Computed values

At the r2SCAN meta-GGA level, Ag3SbS2TeSe (space group P1) shows a formation energy from the elements of -0.1 eV/atom.
At the DFT-LDA level, rhombohedral Al₄InSb₅ (space group R3m, rhombohedral) shows a formation energy from the elements of -0.2 eV/atom.
According to r2SCAN+SOC, orthorhombic CsH₂IS (space group Pmma, orthorhombic) has a formation energy from the elements of -0.8 eV/atom.
According to HSE06 hybrid DFT, CaWO4 (space group I41/a) has a formation energy from the elements of -2.7 eV/atom. In the lab, it shows a formation enthalpy of -387 kcal/mol (298 K).